hexafluoroacetylacetone (enol) adsorbed on bare Si(100), with buckled dimers (p(2×2)) (coverage 0.85 per nm², intact) was studied in r2SCAN+rVV10 (remark: this method missed its lab check), where its adsorption energy, defined as E(adsorbate/surface) − E(surface) − E(free adsorbate) equals -3.10 eV. HCN adsorbed on Si-terminated Mo5Si3(110) was studied in optB88-vdW//rev-vdW-DF2 (remark: the same calculation in rev-vdW-DF2 missed its lab check), where its energy of adsorption (negative = exothermic) equals -1.55 eV and its formation energy (gas-phase references: CH4, NH3, H2) equals 1.54 eV. Within RPA@PBEsol//r2SCAN+rVV10, AlMe3 adsorbed on chlorinated monoclinic HfO2(-111), with 2.3 terminal Cl and 6.9 bridging Cl per nm² (coverage 0.76 per nm², intact) (remark: not checked against measurements; counts from the monomer, though the vapour can be largely dimers) is found to have an adsorption energy, defined as E(adsorbate/surface) − E(surface) − E(free adsorbate) of -0.48 eV. HF adsorbed on the (131) surface of C54-phase TiSi2 with mixed Si/Ti termination (lattice parameters a < b < c) was studied in RPBE//rev-vdW-DF2 (remark: the same calculation in rev-vdW-DF2 missed its lab check), where its energy of adsorption (negative = exothermic) equals -0.50 eV. CpH adsorbed on hydroxylated α-Al2O3(0001), with 15.3 bridging OH per nm² (coverage 0.73 per nm², intact) was studied in rev-vdW-DF2//r2SCAN+rVV10 (remark: not checked against measurements), where its adsorption energy, defined as E(adsorbate/surface) − E(surface) − E(free adsorbate) equals -0.47 eV. Within RPBE//rev-vdW-DF2, CH3CCH_ads on tungsten (110) (remark: the same calculation in rev-vdW-DF2 missed its lab check) is found to have an energy of adsorption (negative = exothermic) of -3.52 eV and a ΔE_form (ref. CH4(g) and H2(g)) of 1.45 eV. BBr3_ads on molybdenum (111) was studied in rev-vdW-DF2 (remark: this method missed its lab check; some starts fell apart, so it may be short-lived), where its energy of adsorption (negative = exothermic) equals -3.04 eV and its formation energy (gas-phase references: HBr, BH3, H2) equals -5.13 eV. Within r2SCAN+rVV10//rev-vdW-DF2, AlI adsorbed on the Al/Co termination of CoAl(110) (remark: the same calculation in rev-vdW-DF2 missed its lab check; the slab's lower magnetic state isn't used) is found to have an energy of adsorption (negative = exothermic) of -3.61 eV and a formation energy, ΔE_form, using solid Al, HI gas and H2 gas as references of -2.75 eV.